Computed values

W5Ge3 (P63/mcm)
functional: r2SCAN
formation energy: 0.3 eV per atom

CuSnAl (Fmmm)
functional: PET-MAD-S 1.6 (machine-learned potential)
formation energy: 0.1 eV per atom

GaAlNSb (P3m1)
functional: LDA
formation energy: -0.2 eV per atom

Al4AsPS3 (P-6m2)
functional: r2SCAN
formation energy: -0.6 eV per atom

Mo2Se3Te (P3m1)
functional: PBE+D3(BJ)
formation energy: -0.6 eV per atom

TaMoC2 (R-3m)
functional: RPBE
remark: doubtful: it includes the strain energy of another functional's geometry
formation energy: -0.3 eV per atom

cubic perovskite CaNbO3 (Pm-3m)
functional: r2SCAN
formation energy: -3.0 eV per atom

Mg4VN4 (P-43m)
functional: LDA
remark: doubtful: it includes the strain energy of another functional's geometry
formation energy: -0.5 eV per atom

FeCoSi4 (R-3m)
functional: PBE
formation energy: -0.4 eV per atom

KLiCu2Te2 (P-3m1)
functional: LAK
remark: doubtful: it includes the strain energy of another functional's geometry
formation energy: -0.6 eV per atom

TiNb4Ru5 (P4/mmm)
functional: r2SCAN
formation energy: -0.4 eV per atom

V3Pd20B6 (Fm-3m)
functional: PBE
formation energy: -0.2 eV per atom

Si2GeO6 (C2)
functional: MACE-MPA-0+D3(BJ) (machine-learned potential)
formation energy: -2.6 eV per atom

Ba2BiTaO6 (P4/mmm)
functional: PBE
formation energy: -2.4 eV per atom

ZrTiFeCo3 (P-3m1)
functional: PBE
formation energy: -0.3 eV per atom

CSiO4 (C2221)
functional: MACE-MPA-0 (machine-learned potential)
formation energy: -2.0 eV per atom

Fe2PtNi (P2/m)
functional: PBE
remark: doubtful: it includes the strain energy of another functional's geometry
formation energy: -0.1 eV per atom

PbHgSeTe (P63mc)
functional: r2SCAN+D3(BJ)
remark: doubtful: it includes the strain energy of another functional's geometry
formation energy: -0.2 eV per atom

CsN2 (I4/mmm)
functional: PET-OMAD-S (machine-learned potential)
formation energy: -0.2 eV per atom

Y3Sc4N7 (C2/m), C2/m order with 48% unlike pairs
functional: PET-OMAD-S (machine-learned potential)
formation energy: -2.0 eV per atom

Ta2NbVO10 (Pm)
functional: PBE
formation energy: -2.6 eV per atom

MnRuCo2Si2 (P-3m1)
functional: PBEsol
remark: doubtful: it includes the strain energy of another functional's geometry
formation energy: -0.5 eV per atom

La2FeCoSi2 (P-4m2)
functional: LDA
remark: doubtful: it includes the strain energy of another functional's geometry
formation energy: -0.7 eV per atom

LiB (P63/mmc)
functional: PET-OMAD-S (machine-learned potential)
formation energy: -0.1 eV per atom

AgScSSe (Cc)
functional: PBE
remark: doubtful: it includes the strain energy of another functional's geometry
formation energy: -1.0 eV per atom

CsRbGa6 (Cm)
functional: PBEsol
formation energy: -0.2 eV per atom

Ca3Ga (Fm-3m)
functional: revTPSS
formation energy: -0.1 eV per atom

CaMgAsI (Pmm2)
functional: LDA
formation energy: -1.0 eV per atom

Bi3Sb3Se4S2 (P3m1)
functional: rev-vdW-DF2
formation energy: -0.3 eV per atom

Ti2ScBiO6 (R3)
functional: SevenNet-0 (machine-learned potential)
remark: doubtful: it relaxed to a cell whose proportions differ from the given one's by over 8%
formation energy: -2.6 eV per atom

InAlB2N4 (R3m)
functional: PET-MAD-S 1.6 (machine-learned potential)
formation energy: -0.5 eV per atom

Sr4FeMoO8 (Cmmm)
functional: PBE+U
formation energy: -2.7 eV per atom